Simulation summary

rVV10 gives MnFeNi (space group I4mm) (remark: not the ground state; doubtful: the run may have ended in a false, metastable or unconverged electronic or spin state) a net magnetization of 1.23 μB per atom. DFT (PBE) gives tetragonal PdFe2 (space group I4/mmm) a net magnetization of 1.94 μB per atom. DFT (PBE) gives tetragonal ZrTiCr2N4 (space group P4/mmm) (2/2 superlattice) a net magnetization of 0.66 μB per atom. DFT-LDA predicts that trigonal NiCu (space group P-3m1) has a net magnetization of 0.24 μB per atom.